Computed values

r²SCAN run on hexagonal NbCo5 (P-62m, #189) (remark: doubtful; without LO-TO splitting) finished: top zone-centre optical mode = 245 1/cm
r²SCAN run on orthorhombic BAl2N3 (Cmc21, #36) (remark: without LO-TO splitting) finished: top zone-centre optical mode = 910 1/cm
HISS run on hexagonal TiSn (P63/mmc, #194) (remark: without LO-TO splitting) finished: top zone-centre optical mode = 280 1/cm
SevenNet-0 (machine-learned potential) run on hexagonal Ca2PtAuP2 (P-6m2, #187), +4.5% equibiaxial strain in (001) (remark: without LO-TO splitting) finished: top zone-centre optical mode = 298 1/cm
PBEsol run on tetragonal GeS2 (I-42d, #122), +3% equibiaxial strain in (001) (remark: without LO-TO splitting) finished: top zone-centre optical mode = 403 1/cm
MACE-MPA-0 (machine-learned potential) run on rhombohedral W4Ti3 (R3m, #160) (remark: without LO-TO splitting) finished: top zone-centre optical mode = 271 1/cm
r²SCAN run on monoclinic InSbV2O8 (P2, #3), in the unit cell of BiSbV2O8 (remark: without LO-TO splitting) finished: top zone-centre optical mode = 909 1/cm
HSE06 run on alpha-Ta2C (P-3m1, #164) (remark: without LO-TO splitting) finished: top zone-centre optical mode = 678 1/cm
HSEsol+SOC run on CoPSe (P213), on the lattice of RhPSe (remark: without LO-TO splitting) finished: top zone-centre optical mode = 390 1/cm
PBEsol run on tetragonal Sr2Se3 (I41md, #109), 1 GPa (remark: without LO-TO splitting) finished: top zone-centre optical mode = 237 1/cm
r²SCAN+D3(BJ) run on 1T-NbSe2 (remark: without LO-TO splitting) finished: top zone-centre optical mode = 311 1/cm
r²SCAN run on trigonal Mg2EuAs2 (P-3m1, #164), -0.5% equibiaxial strain in (0001) (remark: without LO-TO splitting) finished: top zone-centre optical mode = 278 1/cm